When thermal ALD of CoAl on Al/Co-terminated CoAl(110) from CoCp2, then Al(CH3)3 (doses: 10 Pa for 2 s then 100 Pa for 10 s, with 5 s purges) is calculated with a mean-field microkinetic model on RPBE//rev-vdW-DF2 (worse than guessing on published processes) (remark: this model missed its lab check; the model has no sink for the precursor's carbon, so any that stays limits growth; no growth of CoAl, with solid C favoured; that may be false, as this functional puts deposition too far uphill), the net Al growth per cycle (100 °C) is 0.00 atoms/nm², the net Co growth per cycle (100 °C) is 0.00 atoms/nm², the net Al growth per cycle (200 °C) is 0.00 atoms/nm², the net Co growth per cycle (200 °C) is 0.00 atoms/nm², the net Al growth per cycle (300 °C) is 0.00 atoms/nm² and the net Co growth per cycle (300 °C) is 0.00 atoms/nm².

We ran PBEsol on rescaled r2SCAN geometries (VASP) on Zn on Al's site at the intrinsic stacking fault on (111) in AlP in F-43m (charge -1, relative to its site in the bulk on the polar fault's lower-energy side) (remark: not checked against measurements; uncertain by about 0.005 eV from the potential step across the fault) and found that its site energy (0.4 Å from the fault's middle towards the cation face, in hexagonal stacking) is 0.036 eV, its site energy (2.8 Å from the fault's middle towards the anion face, in hexagonal stacking) is 0.001 eV and its site energy (5.9 Å from the fault's middle towards the anion face, in cubic stacking) is -0.003 eV.

We ran RPBE//rev-vdW-DF2 on MnP-type NiSi (remark: not checked against measurements) and found that its harmonic free energy of formation at 200 °C is -0.470 eV/atom, its harmonic free energy of formation at 300 °C is -0.470 eV/atom and its harmonic free energy of formation at 400 °C is -0.471 eV/atom.

When (cyclopentadienyl)tris(dimethylamido)hafnium adsorbed on a full inhibitor layer of hexanethiol (bound by HexSH → C6H13S* + ½ H2; 6.1 per nm²) on pristine W(110) (1.48 nm² supercell, gas pressure 10 Pa) is calculated with transition-state theory on r2SCAN+rVV10 (remark: not checked against measurements; with estimated vibrations), the log10 of the equilibrium fractional coverage by the intact molecule, ignoring reactions (250 °C) is -11.9.